## monoclinic ZrO2 in P21/c, N on O's site next to Nb on Zr's site, charge +1, spin 1/2, on the O site with 3 Zr at a mean 2.09 Å, about C1 symmetry, nucleus: Zr with 6 O at 2.03 to 2.27 Å and 1 N at 2.25 Å, 2.25 Å from the atom with the most spin
DD-PBE0 on HSE06 geometries results
remark: hardly checked against measurements for such a metal; this charge is never the stable one; the isotropic part is numerically unsure by about 3 MHz; the isotropic part lacks core polarization
isotropic ⁹¹Zr hyperfine coupling a: 8.23 MHz